Crystal & Space group & Method & Effective LO phonon energy ħω_LO [meV] \\
\hline
SrAg2SnSeS3 & P1 & r2SCAN+rVV10 and r2SCAN & 21 \\